First-principles data

* MgCdS₂ (P4̄m2), Zn-on-Mg substitution (Zn_Mg), 1 in 8: DFT-HSE06 substitutional energy 1.3 eV
* CaZnIn₅ (P4/mmm), Au-on-Zn substitution (Au_Zn), 1 in 4: DFT-PBEsol substitutional energy -0.7 eV
* ZrNbV₄ (F4̄3m), Ta-on-vanadium substitution (Ta_V), 1 in 16: DFT-HSE06 (remark: doubtful: it includes the strain energy of another functional's geometry) substitutional energy 0.0 eV
* Y₆RuIn₂ (P31m), Cd-on-In substitution (Cd_In), 1 in 6: DFT-r2SCAN substitutional energy 0.7 eV
* CdI2-type PdTe₂, Be-on-Pd substitution (Be_Pd), 1 in 9: DFT-HSE06 substitutional energy 1.3 eV
* Pd₉AgBi₂ (P4/mmm), Au-on-Pd substitution (Au_Pd) (site 2 of 4), 1 in 18: MACE-MPA-0 (machine-learned potential) substitutional energy 0.2 eV
* IrCo₅Ni (I4mm), In-on-Ir substitution (In_Ir), 1 in 5: MACE-MPA-0 (machine-learned potential) substitutional energy 0.1 eV
* FePSe (P2₁/c), Te-on-P substitution (Te_P), 1 in 12: WC (remark: doubtful: it includes the strain energy of another functional's geometry) substitutional energy 1.4 eV